Computed values

MnV4O12 in C2 by r2SCAN+U -> electron density of states mass 4.0 m_e, effective density of conduction states at 300 K 2e+20 per cm³, distance to the next conduction band of its spin 0.19 eV, hole mass 28 m_e, hole density of states mass 15 m_e, effective density of valence states at 300 K 1.5e+21 per cm³
Tb2Ru3Si5 in Ibam by r2SCAN meta-GGA -> formation energy -0.9 eV/atom
C7H8Br2 in P-1 by r2SCAN+rVV10 -> elastic constant (C11) 13.3 GPa, elastic constant (C12) 8.3 GPa, elastic constant (C13) 8.0 GPa, elastic constant (C22) 14.3 GPa, elastic constant (C23) 8.2 GPa, elastic constant (C33) 15.4 GPa
Ba4SrCa15 in P4/mmm by r2SCAN meta-GGA -> mean Bader charge (Ba) 0.63 e, mean Bader charge (Sr) 0.89 e, mean Bader charge (Ca) -0.23 e
Sr6RhIr in Amm2 by r2SCAN+rVV10 -> colour CIELAB (L*) 76, colour CIELAB (a*) 2, colour CIELAB (b*) 2, colour CIELAB (C*) 3
Ba3GaAs3 in Pnma by r2SCAN+rVV10 -> electrons per atom (filled shells, Ba 5p) 6.0, band centre from the valence band top (filled shells, Ba 5p) -13.15 eV, electrons per atom (filled shells, Ga 4s) 1.2, band centre from the valence band top (filled shells, Ga 4s) -6.40 eV, electrons per atom (filled shells, Ga 4p) 2.0, electrons per atom (filled shells, As 4s) 1.7
La2Cu3Sn in Fmmm by r2SCAN meta-GGA -> mean Bader charge (La) 1.48 e, mean Bader charge (Cu) -0.63 e, mean Bader charge (Sn) -1.07 e
SrAu2SnGe in P4/nmm by r2SCAN meta-GGA -> interband ε2 (0.5 eV) 58, interband ε2 (0.75 eV) 26, interband ε2 (1 eV) 14, interband ε2 (1.25 eV) 21, interband ε2 (1.5 eV) 15, interband ε2 (2 eV) 11
C2H14B2N2 in P21/c by HSE06 hybrid DFT -> theoretical band gap 7.4 eV
LaSn2Ge in P4/mmm by r2SCAN meta-GGA -> interband ε2 (0.5 eV) 104, interband ε2 (0.75 eV) 67, interband ε2 (1 eV) 41, interband ε2 (1.25 eV) 29, interband ε2 (1.5 eV) 24, interband ε2 (2 eV) 20
CaBeNbN3 in P21/m by HSE06 hybrid DFT -> theoretical least direct gap 1.74 eV, theoretical band gap with spin-orbit coupling 1.74 eV
CuSnAs2 in Pmn21 by r2SCAN meta-GGA -> mean interband ε2 from 800 to 2500 nm 16